formula & system & functional & remark & isotropic ²⁹Si hyperfine coupling a [MHz] & axial ²⁹Si hyperfine coupling b (A∥ = a + 2b) [MHz] \\
\hline
c-Si & germanium–vacancy pair (VSi–GeSi), charge -1, spin 3/2, about C3v symmetry, nucleus: Si with 3 Si at 2.36 to 2.37 Å, with the most spin, mean of 3 alike & HSE06 & the ground state is unsure; the isotropic part lacks core polarization & -154 & -15.0 \\